DFT results

ordered Ga0.5Al0.5As in No. 156; GGA-PBE; Voigt–Reuss–Hill shear modulus 39.59 GPa; VRH-averaged elastic modulus E 98.71 GPa; c11 123.9 GPa; c12 42.60 GPa; c13 27.94 GPa
MgCdHgSe3 in No. 156, +1.6% (11-20) biaxial strain; r²SCAN; CBM effective mass 0.08 m_0
Lu3Mn2Si3 in Cmcm; GGA-PBE; highest spin magnetic moment among all atomic sites 2.480 Bohr magnetons
CrMnSb2 in No. 58; SevenNet-l3i5 (machine-learned potential); cell volume per atom 20.0 Å^3/atom
WTiO4 in No. 65; optB88-vdW; cell volume per atom 11.0 Å^3/atom
BaSrNb2O6 in No. 123; SevenNet-l3i5 (machine-learned potential); cell volume per atom 14.0 Å^3/atom
monoclinic HfO2; GGA-PBEsol; εs 17.5; vs measured: static permittivity 17 (monoclinic)
Ru2PtNi in No. 156; SCAN; mean carrier speed at the Fermi energy 3.433 10⁵ m/s
La2Ti2O7 pyrochlore; GGA-PBE; cell length a 10.48 Å; crystallographic density Dx 5.600 g/cc; average nearest-neighbor distance 2.076 Å; shortest Ti–neighbor distance in the first coordination shell 2.004 Å; longest Ti bond length in the first coordination shell 2.004 Å; vs measured: La2Ti2O7 (monoclinic layered perovskite, P21): density 5.78 g/cm³ (theoretical density from unit cell)
ordered SnSe0.5Te0.5, 2D sheet, ε_biax = +3% in plane; GGA-PBE; hole eff. mass (directional harmonic avg.) 0.118 m_0; strain energy 17.52 meV atom⁻¹; avg. in-plane σ2D (tension > 0) 1.666 N/m
ordered MnS0.5Te0.5 in No. 156; MACE-MPA-0 (machine-learned potential); enthalpy of formation -0.28 eV/atom
Ga2AlP3 in No. 36, ordered Cmc21 structure with 56% unlike-atom pairs; GGA-PBEsol; ΔE relative to the Cmc21 ordered structure (44% unlike pairs) 0.759 meV atom⁻¹